Calculated properties

Q: What does r2SCAN+rVV10 give for Mg/Ta co-substituted AlN in the layered hexagonal phase, kept flat, with cation-site fractions of 16.7% and 8.33%, respectively (zero stress, one Al36Mg8Ta4N48 special quasirandom structure (SQS))?
A: The ECN(N) is 4.6 and the average bond length l_av of N is 1.979 Å.

Task: estimate the r2SCAN+rVV10 result for wurtzite AlN co-doped with Ca (16.7% of cation sites) and V (8.33% of cation sites) (zero stress, one Al36Ca8V4N48 special quasirandom structure (SQS)).
Answer: ECN(N) 3.5 and average bond length l_av of N 1.901 Å